LDA predicts that CrSi in P21/c (-2% uniaxial strain along [100]) has a DOS near EF (about ±0.2 eV) of 0.647 states/eV per atom.